Crystal & Space group & Method & E$_{onset}$ (direct absorption, α = 1/μm) [eV] & Calculated E$_{onset}$ − E$_{g}$ [eV] & E$_{onset}$ (direct absorption, α = 10/μm) [eV] & Linear absorption coefficient (direct transitions, 589 nm) [per μm] & Ideal solar cell efficiency η (thickness L = 0.5 μm, direct absorption) [%] \\
\hline
C$_{12}$H$_{9}$ClN$_{4}$O$_{6}$ & No. 4 & r²SCAN+rVV10 shifted to the HSE06 gap & 2.87 & 0.00 & 3.32 & 0.00 & 5.5 \\
YAgS$_{2}$ & No. 156 & r²SCAN shifted to the HSE06 gap & 3.33 & 0.20 & 3.68 & 0.00 & 2.0 \\